Computed values

compound	symmetry	case	theory	remark	Mn²⁺ emission energy (r2SCAN+U) [eV]
KCdAsO4	#62	-	r²SCAN+U, scaled to measurement	-	1.95
CaAl2Se2S2	#70	-	r²SCAN+U, scaled to measurement	-	2.01
CaSnF6	#148	-	r²SCAN+U, scaled to measurement	-	2.36
BaMgF4 (barium magnesium fluoride)	#36	-	r²SCAN+U, scaled to measurement	-	2.06
ZnInAlO4	Cmcm	-	r²SCAN+U, scaled to measurement	-	2.48
SrCd2Cl6	#162	-	r²SCAN+U, scaled to measurement	-	2.01
rocksalt magnesium sulphide	-	-	r²SCAN+U, scaled to measurement	-	1.86
ZnBeSi2N4	#82	-	r²SCAN+U, scaled to measurement	-	2.07
CaSb2F8	C2/m	-	r²SCAN+U, scaled to measurement	-	2.13
MgCN2	R-3m	-	r²SCAN+U, scaled to measurement	-	1.74
CaLa2S2F4	#139	-	r²SCAN+U, scaled to measurement	-	2.50
MgZnSeS	#156	-	r²SCAN+U, scaled to measurement	-	2.33
ZnBeO2	Pna21	-	r²SCAN+U, scaled to measurement	-	2.26
CdSb2O4	#135	-	r²SCAN+U, scaled to measurement	-	1.76
CaAgAsO4	#63	-	r²SCAN+U, scaled to measurement	-	2.19
Ca2AlTaO6	P21/c	ion: Mn2+, site: Ca	r²SCAN+U, scaled to measurement	relaxed in a mixed state, so perhaps too high	2.597
ordered ZnSe0.2S0.8	#119	-	r²SCAN+U, scaled to measurement	-	2.16
orthorhombic calcium tin oxide	-	-	r²SCAN+U, scaled to measurement	-	2.01
melilite-type barium magnesium disilicate	-	-	r²SCAN+U, scaled to measurement	-	2.28
corundum-type Mg4Ta2O9	#165	-	r²SCAN+U, scaled to measurement	-	1.68
johnbaumite (Ca5(AsO4)3(OH))	#173	-	r²SCAN+U, scaled to measurement	-	2.03
ordered MgSe0.5S0.5	#166	-	r²SCAN+U, scaled to measurement	-	1.87
Mg2ScSbO6	#146	-	r²SCAN+U, scaled to measurement	-	1.77
Ba2Mg3F10	#12	-	r²SCAN+U, scaled to measurement	-	1.94